chalcopyrite BeCN$_{2}$ by derived from r2SCAN and from AFQMC on cohesion (with the RPA's size correction) => volumetric cohesive energy E$_{coh}$/V from auxiliary-field QMC 0.931 eV/Å³